cubic Cu₃AgBr₄ (#215) by DFT (PBE) => bulk modulus B 39 GPa
orthorhombic IrPtGeSi (#26) by DFT (PBE) => D(E) averaged from about 0.4 eV below to about 0.4 eV above E_F 0.180 states/eV per atom